First-principles data

rhombohedral TiNbMo$_{2}$O$_{6}$ (R3, no. 146), under 10 GPa pressure by MS0 => calculated bandgap 0.00 eV
orthorhombic In$_{5}$AlP$_{3}$Sb$_{3}$ (Amm2, no. 38), lattice fixed to that of In$_{5}$AlAs$_{3}$Sb$_{3}$ by HSE03 => calculated bandgap 0.00 eV
orthorhombic TaVAl$_{6}$ (Cmmm, no. 65), (010) biaxial strain, ε$_{∥}$ = +2%, ε$_{⊥}$ = 0 by GGA-PBEsol => calculated bandgap 0.00 eV
tetragonal Ca$_{2}$Ir$_{4}$ZnGa$_{3}$ (P$\bar{4}$m2, no. 115) by HSE => calculated bandgap 0.00 eV
rhombohedral ordered Al$_{0.2}$Sc$_{0.8}$N (R$\bar{3}$m, no. 166) by GGA-PBEsol (remark: doubtful: the gap is so narrow that the bands may be crossed or inverted) => calculated bandgap 0.04 eV
Mo2Ni7 (C2/m) by GGA-PBEsol (remark: doubtful: it relaxed to a cell whose proportions differ from the given one's by over 8%) => calculated bandgap 0.00 eV
tetragonal ZnTe (P4$_{2}$/mnm, no. 136), [110]–[001] shear strain: +1.5% by GGA-PBEsol => calculated bandgap 1.38 eV; vs experiment: unstrained ZnTe (zinc blende, F-43m): band gap 2.25 eV
NaLiHfF6 (P312) by DD-PBE0 => calculated bandgap 13.38 eV
rhombohedral SnGeSeTe (R3m, no. 160), (10$\bar{1}$0) biaxial strain, ε = +2% by HSE => calculated bandgap 0.46 eV
rock salt CdTe (Fm$\bar{3}$m, no. 225), [001] axis strained uniaxially by -0.8% by WC => calculated bandgap 0.00 eV; vs experiment: unstrained CdTe (phase not stated): band gap 1.44 eV (298 K, one of two phases listed, phase not identified)
rhombohedral PbCdSTe (R3m, no. 160), under 1.5 GPa pressure by M06-2X => calculated bandgap 3.11 eV
triclinic C$_{10}$H$_{12}$Br$_{2}$CuN$_{4}$O$_{2}$ (P$\bar{1}$, no. 2), under 4 GPa pressure by HSE06+D3(BJ) => calculated bandgap 2.21 eV
monoclinic Cr$_{3}$W$_{6}$Re$_{2}$ (C2/m, no. 12) by HSE => calculated bandgap 0.00 eV
LiO2 (Pa-3), at 2.5 GPa by GGA-PBEsol => calculated bandgap 0.00 eV
tetragonal NpMn$_{2}$Si$_{2}$ (I4/mmm, no. 139) by HSE => calculated bandgap 0.00 eV
cubic Ba$_{2}$ZnSeO$_{6}$ (Fm$\bar{3}$m, no. 225) by HSEsol => calculated bandgap 1.10 eV